Simulation summary

Task: estimate the ωB97M-V with measured sublimation enthalpies result for conversion of one Mo(CH2CHCH2)4(g) with 2 CH3CH2OH(g) to Mo(s), releasing 4 CH3CHCH2(g) and 2 CH3CHO(g) (remark: this method missed its lab check).
Answer: ΔH_rxn(298 K) -1.63 eV